DFT results

Q: What does optB86b-vdW give for a bilayer of GaSe-type Ga2SSe (Se-Ga-Ga-S from the bottom) on SnS2 in AbC BccB stacking (bottom-up stacking notation, uppercase anions, strained into a commensurate 1×1 cell) (remark: not checked against measurements; sensitive to the choice of valence shells)?
A: The energy relative to AbC AbbA stacking is 2.38 meV per unit cell and the vdW gap d_vdW (atomic plane to atomic plane) is 3.115 angstrom.

Q: What does r2SCAN+rVV10 give for a bilayer of GaSe-type Ga2SSe (S-Ga-Ga-Se from the bottom) on HfS2 in AbC BccB stacking (bottom-up stacking notation, uppercase anions, strained into a commensurate 1×1 cell) (remark: not checked against measurements)?
A: The energy relative to AbC AbbA stacking is 10.13 meV per unit cell, the vdW gap d_vdW (atomic plane to atomic plane) is 3.171 angstrom, the electrostatic potential of the top vacuum region relative to the bottom one is 218.4 mV, the rigid-layer shear mode frequency is 12.6 1/cm, the interlayer breathing frequency ω_LB in the rigid-layer model is 28.9 1/cm and the sheet density of electrons donated by the lower layer to the upper layer is -0.23 ×10¹² cm⁻².